Formula  Functional  Result
reaction Al(CH3)2* + TaCl5* → Al(CH3)2Cl* + TaCl4* on the Al-terminated Al3Ta(110) surface  rev-vdW-DF2  Ta-Cl distance in the transition state (breaking bond) 3.09 Å; Al-Cl distance in the transition state (forming bond) 2.97 Å; magnitude of the transition state's imaginary frequency (rigid slab) 55 cm-1; net Bader charge on the adsorbate in the transition state -2.05 e; zero-point correction to the forward barrier -0.01 eV
reaction TaNCl* → TaN* + Cl* on N-terminated ε-TaN(10-11)  rev-vdW-DF2  Ta-Cl distance in the transition state (breaking bond) 3.21 Å; magnitude of the transition state's imaginary frequency (rigid slab) 93 cm-1; net Bader charge on the adsorbate in the transition state -1.09 e; zero-point correction to the forward barrier -0.01 eV